{"compound": "NaCl-type calcium monotelluride", "method": "HSE06 hybrid DFT", "theoretical minimum vertical band gap [eV]": 3.513}
{"compound": "CdSrGeTe4(100) surface", "space_group": "P-42m, #111", "system": "21.0 Å film", "method": "PBEsol+D3", "theoretical minimum vertical band gap [eV]": 0.309}